{"compound": "alpha-germanium nitride", "system": "Ge self-interstitial", "method": "DD-RSH-CAM", "(+3/+2) CTL above the VBM [eV]": 0.06, "(+3/+2) CTL below the CBM [eV]": 4.47, "(+2/+1) CTL above the VBM [eV]": 3.17, "(+2/+1) CTL below the CBM [eV]": 1.35, "(+1/0) CTL above the VBM [eV]": 3.80, "donor ionization energy (+1/0) [eV]": 0.72}